Benchmark for Rb2Be(SO4)2·2H2O (P21/c)

Density
- calculated, r2SCAN meta-GGA: 2.72 g/cm³
- expt.: 2.722 g/cm³ (calculated from X-ray cell)